Calculated properties

r²SCAN+D3(BJ) predicts that a 2D form of Bi2InSbTe6 (space group Cm, #8) (2 monolayers) (remark: doubtful) has an E_vac − E_VBM of 5.0 eV.
PET-OMat-S (machine-learned potential) gives In replacing Al (In_Al) in AgAlTe2 (space group I-42d, #122) (on 1 of 10 sublattice sites) a substitution energy E_sub of 0.3 eV.
vdW-DF-C09 predicts that GePdPtSi (space group Pmc21, #26) (remark: doubtful: it includes the strain energy of another functional's geometry) has an E_form of -0.5 eV/atom.
MACE-MPA-0 (machine-learned potential) gives Hg replacing Tl (Hg_Tl) in tetragonal InTe2Tl (space group I4/mcm, #140) (on 1 of 8 sublattice sites) a substitution energy E_sub of 0.9 eV.
r²SCAN gives vanadium replacing Zr in N4Ti3Zr (space group Cmmm, #65) (on 1 of 4 sublattice sites) a density of states within about 0.4 eV of the Fermi energy of 0.398 states/eV per atom, a spin polarization around the Fermi energy of -3.35 %, a net spin magnetic moment per cell of 1.01 μB and a largest single-site spin moment (m_max) of 1.446 μB.
PBE+D3 gives Al2AsSb (space group P-4m2, #115) a V/N of 26 Å³ per atom.
SevenNet-l3i5 (machine-learned potential) predicts that GeSn (space group Pmma, #51) has a V/N of 29 Å³ per atom.
MACE-MPA-0 (machine-learned potential) predicts that O4TiV (space group P-421m, #113) (remark: without LO-TO splitting) has a highest phonon wavenumber at q = 0 (without LO–TO splitting) of 718 cm-1.